crystal; system; functional; minimum interatomic distance between C of the adsorbed molecule and Ru of the substrate surface [Å]; height of the precursor Ru atom above the topmost heavy atom of the undisturbed layer [Å]; total Bader charge of the adsorbed molecule [e]
clean (0001) facet of Ru; "tricarbonyl(trimethylenemethane)ruthenium adsorbed on a full inhibitor layer of aniline (bound by aniline → C6H6N* + ½ H2; 1.9 per nm²), less one molecule per cell,, 1.57 nm² surface unit cell"; r2SCAN+rVV10; 1.99; 0.1; -1.45